Calculated properties

With PBE0-D3(BJ) on r2SCAN+rVV10 geometries, we obtain for one H2O molecule in amorphous phase of Al2O3 (remark: not checked against measurements; a learned potential made the glass; for the intact gas, which may also react with the glass; may be too low, as a cell with no path isn't counted; in some cells the gas reacts beyond the saddle, or a lower path may be missing) a barrier to permeation (highest point of the easiest path through the glass, relative to the free gas, median from one cell) of 2.04 eV and a barrier to diffusion (highest point of the easiest path through the glass, relative to the lowest site, median from one cell) of 3.22 eV. Calculations on one Ne atom in phosphorus-doped oxide (PSG) with 1 P per 8 Si (Si32P4O74 cell) (at one supercell's bottleneck, ringed by 6 Si and 6 O atoms and centred 2.25 Å from the nearest atom of the empty host, with a closest Ne–O contact of 2.46 Å) with r2SCAN+rVV10 (remark: not checked against measurements; the glass is a bond-switching model; the top is approximate, as no saddle converged) yield a permeation energy barrier ΔE_perm (top of the easiest pathway through the glass, with the free gas as zero) of 0.47 eV, a migration barrier from the lowest-energy site to the highest saddle point on the most favorable path through the glass of 0.63 eV and a ΔE_ZPE for the barrier to permeation of 0.03 eV. With PBE0-D3(BJ) on r2SCAN+rVV10 geometries, we obtain for one He atom in a-C:H with 36 at.% H (modeled as C96H54) (remark: not checked against measurements; the glass is a bond-switching model) an activation energy for permeation, from the gas phase to the top of the easiest path through the glass (median of 5 cells) of 0.42 eV and an activation energy for diffusion, from the most stable site to the top of the easiest path through the glass (median of 5 cells) of 0.45 eV. Calculations on one H2O molecule in non-crystalline SiBCN with 8 atom % H (represented by Si28B24N54C8H10) with rev-vdW-DF2 on r2SCAN+rVV10 geometries (remark: not checked against measurements; the glass is a bond-switching model; for the intact gas, which may also react with the glass; may be too low, as a cell with no path isn't counted; in some cells what the saddle joins is unconfirmed, or the barrier is only a lower bound for its path, or a lower path may be missing, or the gas only turns or shifts at the saddle) yield an activation energy for permeation, from the gas phase to the top of the easiest path through the glass (median of 4 cells) of 0.39 eV and an activation energy for diffusion, from the most stable site to the top of the easiest path through the glass (median of 4 cells) of 1.47 eV. Calculations on one triplet O2 molecule in non-crystalline SiOCN with 11 atom % H (represented by Si40O40N18C10H14) (at the diffusion bottleneck of one model cell, within a ring of 10 silicon, 4 carbon and 6 oxygen atoms, centred 1.34 Å from the nearest atom of the undistorted glass, with a closest contact of 2.14 Å between O and H) with rev-vdW-DF2 on r2SCAN+rVV10 geometries (remark: not checked against measurements; the glass is a bond-switching model; the search can miss sites where the gas takes an electron or reacts; the barrier is only a lower bound for its path) yield a permeation energy barrier ΔE_perm (top of the easiest pathway through the glass, with the free gas as zero) of 0.57 eV and a migration barrier from the lowest-energy site to the highest saddle point on the most favorable path through the glass of 0.87 eV. With PBE0-D3(BJ) on r2SCAN+rVV10 geometries, we obtain for one H2O molecule in amorphous SiCN:H dielectric whose H atomic fraction is 39% (represented by Si36N22C28H54) (one amorphous cell, at the diffusion path's bottleneck, nearest atom 2.03 Å from its center in the gas-free matrix, minimum penetrant–matrix distance H–H 1.46 Å) (remark: not checked against measurements; the glass is a bond-switching model; for the intact gas, which may also react with the glass) a permeation energy barrier ΔE_perm (top of the easiest pathway through the glass, with the free gas as zero) of -0.16 eV and a migration barrier from the lowest-energy site to the highest saddle point on the most favorable path through the glass of 0.40 eV. With r2SCAN on r2SCAN+rVV10 geometries, we obtain for one He atom in amorphous SiCN:H dielectric whose H atomic fraction is 21% (represented by Si46N32C26H28) (migration bottleneck in a single cell, within a ring of 9 Si, 5 C and 4 N, nearest atom of the unperturbed glass 1.21 Å from the center, He–H the shortest contact at 1.74 Å) (remark: not checked against measurements; the glass is a bond-switching model; bonds of the glass change) a permeation energy barrier ΔE_perm (top of the easiest pathway through the glass, with the free gas as zero) of 1.18 eV and a migration barrier from the lowest-energy site to the highest saddle point on the most favorable path through the glass of 1.14 eV. Calculations on one HCl molecule in amorphous SiO2 of low density (at one cell's bottleneck, in a ring of 10 Si and 10 O atoms, centred 2.72 Å from the nearest atom of the undisturbed glass, closest contact H to O 2.35 Å) with rev-vdW-DF2 on r2SCAN+rVV10 geometries (remark: not checked against measurements; the glass is a bond-switching model) yield a permeation energy barrier ΔE_perm (top of the easiest pathway through the glass, with the free gas as zero) of -0.08 eV and a migration barrier from the lowest-energy site to the highest saddle point on the most favorable path through the glass of 0.30 eV. Calculations on one HF molecule in porous organosilica glass (SiCOH) with Me/Si = 2/3 (simulation cell: Si27C18O45H54) with r2SCAN on r2SCAN+rVV10 geometries (remark: not checked against measurements; the glass is a bond-switching model; in some cells the top is approximate, as no saddle converged, or a lower path may be missing, or one of the path's saddles is unconfirmed, so the barrier may be too low) yield an activation energy for permeation, from the gas phase to the top of the easiest path through the glass (median of 5 cells) of -0.15 eV and an activation energy for diffusion, from the most stable site to the top of the easiest path through the glass (median of 5 cells) of 0.27 eV. Calculations on one He atom in amorphous phase of HfO2 (at the bottleneck of one cell, in a ring of 4 Hf and 4 O atoms, centered 1.2 Å from the nearest atom of the unperturbed glass, shortest contact He–Hf 2.06 Å) with PBE0-D3(BJ) on r2SCAN+rVV10 geometries (remark: not checked against measurements; a learned potential made the glass; bonds of the glass change) yield a permeation energy barrier ΔE_perm (top of the easiest pathway through the glass, with the free gas as zero) of 1.85 eV and a migration barrier from the lowest-energy site to the highest saddle point on the most favorable path through the glass of 1.65 eV. With PBE0-D3(BJ) on r2SCAN+rVV10 geometries, we obtain for one NH3 molecule in borophosphosilicate glass with three B and two P to 14 Si (modelled as Si28B6P4O75) (at one cell's bottleneck, in a ring of 8 Si, 1 B, 2 P and 11 O atoms, centred 2.25 Å from the nearest atom of the undisturbed glass, closest contact H to O 2.10 Å) (remark: not checked against measurements; the glass is a bond-switching model; the barrier is only a lower bound for its path; a lower path may be missing) a permeation energy barrier ΔE_perm (top of the easiest pathway through the glass, with the free gas as zero) of 0.16 eV and a migration barrier from the lowest-energy site to the highest saddle point on the most favorable path through the glass of 1.67 eV. Calculations on one N2 molecule in Si36F8O68 model of FSG (SiOF) containing 7 atom % F with PBE0-D3(BJ) on r2SCAN+rVV10 geometries (remark: not checked against measurements; the glass is a bond-switching model) yield an activation energy for permeation, from the gas phase to the top of the easiest path through the glass (median of 5 cells) of 0.62 eV and an activation energy for diffusion, from the most stable site to the top of the easiest path through the glass (median of 5 cells) of 0.86 eV. With r2SCAN+rVV10, we obtain for one He atom in amorphous phase of InGaZnO4 (at the limiting constriction of one cell, ringed by 3 Ga, 2 In, 1 Zn and 6 O atoms, centre 1.22 Å from the nearest atom of the unperturbed matrix, nearest contact He–O at 2.02 Å) (remark: not checked against measurements; a learned potential made the glass; bonds of the glass change) a permeation energy barrier ΔE_perm (top of the easiest pathway through the glass, with the free gas as zero) of 1.49 eV, a migration barrier from the lowest-energy site to the highest saddle point on the most favorable path through the glass of 1.43 eV and a ΔE_ZPE for the barrier to permeation of 0.07 eV. With r2SCAN+rVV10, we obtain for one triplet O2 molecule in amorphous phase of Al2SiO5 (at the bottleneck of a single glass model, ring made of 4 Al, 2 Si and 6 O, centered 1.46 Å from the nearest atom of the undeformed glass, closest gas–glass pair O–O at 2.38 Å) (remark: not checked against measurements; a learned potential made the glass; the search can miss sites where the gas takes an electron or reacts) a permeation energy barrier ΔE_perm (top of the easiest pathway through the glass, with the free gas as zero) of 2.37 eV, a migration barrier from the lowest-energy site to the highest saddle point on the most favorable path through the glass of 2.49 eV and a ΔE_ZPE for the barrier to permeation of 0.05 eV. With r2SCAN+rVV10, we obtain for one HCl molecule in low-k organosilicate glass (SiCOH) with a 1:1 CH3:Si ratio (Si22C22O33H66 supercell) (one amorphous cell, at the diffusion path's bottleneck, nearest atom 1.46 Å from its center in the gas-free matrix, minimum penetrant–matrix distance H–H 2.29 Å) (remark: not checked against measurements; the glass is a bond-switching model; the top is approximate, as no saddle converged) a permeation energy barrier ΔE_perm (top of the easiest pathway through the glass, with the free gas as zero) of 0.03 eV, a migration barrier from the lowest-energy site to the highest saddle point on the most favorable path through the glass of 0.45 eV and a ΔE_ZPE for the barrier to permeation of 0.04 eV. Calculations on one Cl2 molecule in hydrogen-free a-SiOC containing 9 at.% carbon (Si42C10O64 cell) (at one supercell's bottleneck, ringed by 9 Si and 9 O atoms and centred 2.43 Å from the nearest atom of the empty host, with a closest Cl–O contact of 2.63 Å) with r2SCAN on r2SCAN+rVV10 geometries (remark: not checked against measurements; the glass is a bond-switching model; for the intact gas, which may also react with the glass) yield a permeation energy barrier ΔE_perm (top of the easiest pathway through the glass, with the free gas as zero) of 1.09 eV and a migration barrier from the lowest-energy site to the highest saddle point on the most favorable path through the glass of 1.33 eV.